{"compound": "La1 O2 Rb1", "space_group": "R-3m", "system": "pressure: 2.5 GPa", "method": "GGA-PBEsol", "remark": "without LO-TO splitting", "highest zone-center phonon [cm-1]": 424}
{"compound": "Al1 As4 Ga2 In1", "space_group": "P-4m2", "method": "GGA-PBEsol", "bulk modulus [GPa]": 66}